{"formula": "a single W adatom on Ru(0001) with Sn in a quarter of its top layer", "xc": "PBEsol", "remark": "not checked against measurements; the added element's arrangement is assumed", "lowest hopping diffusion barrier [eV]": 1.947, "energy barrier for the exchange mechanism with a surface atom [eV]": 2.089}
{"formula": "single Ru adatom on Ni(1 ML, pseudomorphic)/Cu(100)", "xc": "r2SCAN+rVV10", "remark": "not checked against measurements; the adatom is metastable, as it's lower once it enters or rearranges the surface; the added element's arrangement is assumed", "lowest hopping diffusion barrier [eV]": 0.991, "energy barrier for the exchange mechanism with a surface atom [eV]": 0.709}
{"formula": "adsorbed Zr monomer on the p(2×2) buckled-dimer phase of clean Si(100)", "xc": "r2SCAN+rVV10", "remark": "this method missed its lab check on barriers; may depend on the cell and k-mesh", "lowest hopping diffusion barrier [eV]": 1.854}
{"formula": "single Ru adatom on Mo(110) with Bi in a quarter of its top layer", "xc": "r2SCAN+rVV10", "remark": "not checked against measurements; the adatom is metastable, as it's lower once it enters or rearranges the surface; it may sink or react before it hops; the adatom is partly embedded, or the surface buckles under it; the added element's arrangement is assumed", "lowest hopping diffusion barrier [eV]": 1.308, "energy barrier for the exchange mechanism with a surface atom [eV]": 0.184}
{"formula": "single Ru adatom on Ta(110) with Au in a quarter of its top layer", "xc": "r2SCAN+rVV10", "remark": "not checked against measurements; the added element's arrangement is assumed", "lowest hopping diffusion barrier [eV]": 1.348, "energy barrier for the exchange mechanism with a surface atom [eV]": 0.837}
{"formula": "isolated Ir adatom on Ir(111) with 0.25 ML N", "xc": "r2SCAN+rVV10", "remark": "not checked against measurements; the search for paths was incomplete; a lower route may have been missed; the added element's arrangement is assumed", "lowest hopping diffusion barrier [eV]": 0.892}
{"formula": "Rh(110) with a single Rh adatom", "xc": "r2SCAN+rVV10", "remark": "this method missed its lab check on barriers; functionals disagree on its spin; the slab's magnetism may be an artefact", "lowest hopping diffusion barrier [eV]": 0.591, "hopping barrier in the direction with the second-lowest diffusion barrier [eV]": 1.592, "energy barrier for the exchange mechanism with a surface atom [eV]": 0.796}
{"formula": "a single Cu adatom on W(110) with Mo in a quarter of its top layer", "xc": "RPBE", "remark": "not checked against measurements; the added element's arrangement is assumed", "lowest hopping diffusion barrier [eV]": 0.321}